Within r2SCAN+rVV10, Ba8PtHf7O24 (space group P-3m1) is found to have a net moment of 0.0 μB per atom. Y5Bi2O6F9 (space group #8) was studied in r²SCAN, where its net moment equals 0.0 μB per atom.